Computed values

Calculations on monoclinic Ge2OF5 in C2/m, #12 with r2SCAN yield an energy above hull (E_hull) of 0.0 meV/atom, an E_coh per atom of 4.23 eV atom⁻¹ and a density of 4.67 g/cc. With r2SCAN, we obtain for cubic Ni2CuGa in Fm-3m, #225 a 4p-projected electron count per Ga site in the occupied bands of 2.7 and an occupied Ga 4p band center relative to the Fermi level of -4.21 eV. Calculations on orthorhombic Fe4Ir3Pd in Pmmm, #47 with r2SCAN yield a Fermi-level DOS projected onto Fe 3d orbitals (per eV per Fe atom) of 0.44, a Fermi-level DOS projected onto Ir 5d orbitals (per eV per Ir atom) of 0.39 and a Fermi-level DOS projected onto Pd 4d orbitals (per eV per Pd atom) of 0.20. With r²SCAN+rVV10, we obtain for monoclinic K2ScPuTe4 in P2/m, #10 a NN Sc–Te separation of 2.97 angstrom, a NN Pu–Te separation of 3.12 angstrom and a NN K–Te separation of 3.42 angstrom. With r²SCAN+rVV10, we obtain for AgI2Br4 in P1 a DOS at the Fermi level (SOC included) of 0.31 per eV per atom. Calculations on trigonal CaAgMnCl6 in P-31c, #163 with r²SCAN+U yield a ρ × λ (worst axis) of 111 ×10⁻¹⁶ Ω m² and a spin polarization of the current of 100 %. With r2SCAN, we obtain for monoclinic BaPdSi in P21/c, #14 a ΔH_f of -0.76 eV atom⁻¹. With r2SCAN, we obtain for CuTiTaS4 in Imma an average volume per atom of 18.0 A^3/atom.